[OFR2] YRu2GeP [I4mm] (remark: doubtful: it includes the strain energy of another functional's geometry): formation energy per atom = -0.90 eV atom⁻¹
[r2SCAN-L] Mo4ReS6Te4 [R3m] (remark: doubtful: it includes the strain energy of another functional's geometry): formation energy per atom = -0.53 eV atom⁻¹
[DFT-PBEsol] tantalum disulfide [P21/c]: formation energy per atom = -0.96 eV atom⁻¹; vs experimental value: TaS2 (phase not stated): formation enthalpy = -1.223 eV/atom (298.15 K)
[DFT-r2SCAN] TaPt6Sb [P4/mmm]: formation energy per atom = -0.42 eV atom⁻¹
[SevenNet-l3i5 (machine-learned potential)] Rb4NaLiB2P4 [Cm]: formation energy per atom = -0.43 eV atom⁻¹
[DFT-HSE06] CuBiS [P1] (remark: doubtful: it includes the strain energy of another functional's geometry): formation energy per atom = -0.19 eV atom⁻¹
[vdW-DF2] GeSnS2Te2 [P-3m1]: formation energy per atom = -0.13 eV atom⁻¹
[DFT-PBEsol] Cd4SSe2Te [I-42m]: formation energy per atom = -0.52 eV atom⁻¹
[r2SCAN-L] lanthanum diarsenide [Cmmm] (remark: doubtful: it includes the strain energy of another functional's geometry): formation energy per atom = -1.09 eV atom⁻¹
[DFT (LDA)] MnNiSeS3 [Cm] (remark: doubtful: it includes the strain energy of another functional's geometry): formation energy per atom = -0.52 eV atom⁻¹
[AM05] BaMg2LaMn [P4/mmm]: formation energy per atom = 0.25 eV atom⁻¹
[PET-OMat-S (machine-learned potential)] MnFe2Zn3 [Cmmm]: formation energy per atom = 0.01 eV atom⁻¹